Computed values

calcium iridium phosphide CaIr3P2 (C2/m) by r2SCAN meta-GGA => absorption cross section per unit volume of a small sphere in water from 400 to 700 nm 12 μm²/μm³, absorption cross section per unit volume of a small sphere in water from 700 to 1350 nm 4.5 μm²/μm³
rubidium sodium protactinium selenide Rb4NaPa3Se8 (R-3m) by r2SCAN+rVV10 => rubidium 4p occupation number per atom 6.0, barycentre of the filled part of the Rb 4p band referenced to the valence band edge Ev -12.43 eV, protactinium 6d occupation number per atom 2.3, protactinium 5f occupation number per atom 1.9, barycentre of the filled part of the Pa 5f band referenced to the valence band edge Ev -1.05 eV, selenium 4p occupation number per atom 4.7